PtTaTe3 (space group P2_1/c); r2SCAN+rVV10; computed band-gap energy: 0.00 eV
LiKCsSb (space group P-3m1); HSEsol; computed band-gap energy: 1.14 eV
Ag5CsTe3 (space group P4_2/mnm); HSEsol; computed band-gap energy: 0.53 eV
W2InN5 (space group Cc); r²SCAN; computed band-gap energy: 0.98 eV
Ra2PbMoO6 (space group C2/m); HSE06; computed band-gap energy: 2.40 eV
HfCdMgLi2O5 (space group C2); HSE06; computed band-gap energy: 4.70 eV
Ir2WO6 (space group P42/mnm); B3LYP; computed band-gap energy: 1.08 eV
Th2CuAgN2Te2 (space group P-4m2); r²SCAN; computed band-gap energy: 1.66 eV
Li4Mn4CN2S (space group Pnc2); HSE06; computed band-gap energy: 0.32 eV
Mn2CoBiO6 (space group Pbcm); r2SCAN+U+rVV10; computed band-gap energy: 1.13 eV
AuGeP (space group P2_1/c); HSE06; computed band-gap energy: 0.73 eV
Al24CaO36 (space group Amm2); HSE06; computed band-gap energy: 3.19 eV